Simulation summary

When the band of the symmetric C-H stretch of CH3 bonded to In (2 modes per cell) at the reacting site after the step O-H* + InMe3 → O-InMe2* + CH4 on hydroxylated m-HfO2(-111) with 2.3 terminal and 2.3 bridging OH groups per nm² (1.3 nm² surface cell) is calculated with r²SCAN+rVV10 (remark: such values missed their lab check in r2SCAN+rVV10; noisy force constants; the product may have lower forms), the lower end of the band's harmonic frequency range is 2998 1/cm and the max. harmonic freq. in the band is 3026 1/cm. We ran r²SCAN+rVV10 on the band of the Ge-H stretch of GeH bonded to three Ge (4 modes per cell) at the reacting site after the step Ge-H* + MoO2Cl2 → Ge-MoO2Cl* + HCl on Ge(111) with each topmost Ge atom capped by a single H (1.2 nm² surface cell) (remark: the product may have lower forms) and found that its lower end of the band's harmonic frequency range is 2059 1/cm and its max. harmonic freq. in the band is 2076 1/cm. When the band of the bend of OH bonded to two Al (the 3rd highest in wavenumber of 3 such; 2 modes per cell) at the reacting site after the step O-H* + SiPh(OMe)3 → O-SiPh(OMe)2* + MeOH on hydroxylated α-Al2O3(0001), with 15.3 bridging OH per nm² (1.4 nm² cell) is calculated with r²SCAN+rVV10 (remark: such values missed their lab check in r2SCAN+rVV10; the product may have lower forms), the lower end of the band's harmonic frequency range is 849 1/cm and the max. harmonic freq. in the band is 855 1/cm. When the band of the Si-O stretch of OH bonded to Si (mixed with the bend of OH bonded to Si; motion of the slab's own bonds; 6 modes per cell) at the reacting site before the step O-H* + SiMe3(OMe) → O-SiMe2(OMe)* + CH4 on hydroxylated α-cristobalite SiO2(101) (single silanols, 4.9 OH/nm²) (1.6 nm² surface cell) is calculated with r²SCAN+rVV10 (remark: such values missed their lab check in r2SCAN+rVV10), the lower end of the band's harmonic frequency range is 890 1/cm, the max. harmonic freq. in the band is 956 1/cm, the harmonic wavenumber ν̃ probed by a surface-normal electric field is 921 1/cm and the harmonic wavenumber ν̃ probed by an in-plane electric field is 913 1/cm. We ran r²SCAN+rVV10 on the band of the antisymmetric deformation of CH3 bonded to Al (mixed with the antisymmetric deformation of CH3 bonded to Al and Mo; 2 modes per cell) at the reacting site after the step AlMe3 → AlMe2* + Me* on clean Mo(110) surface (1.1 nm² surface cell) (remark: such values missed their lab check in r2SCAN+rVV10; the product may have lower forms) and found that its lower end of the band's harmonic frequency range is 1427 1/cm and its max. harmonic freq. in the band is 1433 1/cm. When the band of the bend of SiH bonded to two Ge and Si (4 modes per cell) at the reacting site before the step H* + H* → H2(g) (at the two atoms of one dimer (Si-H and Si-H)) on otherwise clean Si0.25Ge0.75(001)-2×1 (2.5 nm² surface cell) is calculated with r²SCAN+rVV10, the lower end of the band's harmonic frequency range is 591 1/cm and the max. harmonic freq. in the band is 623 1/cm. We ran r²SCAN+rVV10 on the band of the bend of NH bonded to three Al (the lower in wavenumber of 2 such; 3 modes per cell) at the reacting site before the step O-H* + MoO2Cl2 → O-MoO2Cl* + HCl on AlN(10-10) fully covered with Al–OH and N–H groups (one adsorbate per top-layer Al or N) (0.9 nm² surface cell) and found that its lower end of the band's harmonic frequency range is 931 1/cm and its max. harmonic freq. in the band is 963 1/cm. When the band of the bend of CH bonded to two C and W (the lower in wavenumber of 2 such; 2 modes per cell) at the reacting site after the step RuCp2 → Ru(C5H5)* + C5H5* on clean W(110) surface (1.1 nm² surface cell) is calculated with r²SCAN+rVV10 (remark: such values missed their lab check in r2SCAN+rVV10; the product may have lower forms), the lower end of the band's harmonic frequency range is 703 1/cm and the max. harmonic freq. in the band is 737 1/cm. When the band of the bend of SiH bonded to three Si (4 modes per cell) at the reacting site after the step Si-H* + CoCp2 → Si-C5H5* + CoH(C5H5) on Si(100)-(2×1), with one H on each dimer atom (1.2 nm² cell) is calculated with r²SCAN+rVV10 (remark: the product may have lower forms), the lower end of the band's harmonic frequency range is 596 1/cm and the max. harmonic freq. in the band is 660 1/cm. When the band of the C-H stretch of CH3 bonded to N (the higher in wavenumber of 2 such; 2 modes per cell) at the reacting site before the step SiMe3* → SiMe2* + Me* (earlier: SiMe3(NMe2) dissociates at its bond to NMe2) on clean Ir(111) surface (1.0 nm² surface cell) is calculated with r²SCAN+rVV10 (remark: such values missed their lab check in r2SCAN+rVV10), the lower end of the band's harmonic frequency range is 3006 1/cm and the max. harmonic freq. in the band is 3012 1/cm. We ran r²SCAN+rVV10 on the band of the rock of CH3 bonded to Si (mixed with the antisymmetric Si-C stretch of CH3 bonded to Si; the lower in wavenumber of 2 such; 3 modes per cell) at the reacting site after the step SiMe3(NMe2) → SiMe3* + NMe2* on bare Rh(111) (1.0 nm² cell) (remark: such values missed their lab check in r2SCAN+rVV10; the product may have lower forms) and found that its lower end of the band's harmonic frequency range is 661 1/cm and its max. harmonic freq. in the band is 723 1/cm. When the band of the antisymmetric N-C stretch of CH3 bonded to N (mixed with the rock of CH3 bonded to N; the higher in wavenumber of 2 such; 3 modes per cell) at the reacting site after the step N-H* + Hf(NMe2)4 → N-Hf(NMe2)3* + HNMe2 on amorphous Si3N4 at surface coverages of 4.3 nm⁻² for NH2 and 4.3 nm⁻² for NH (1.2 nm² surface cell) is calculated with r²SCAN+rVV10 (remark: such values missed their lab check in r2SCAN+rVV10; one small patch, and a learned potential made the glass; the product may have lower forms), the lower end of the band's harmonic frequency range is 1134 1/cm and the max. harmonic freq. in the band is 1167 1/cm.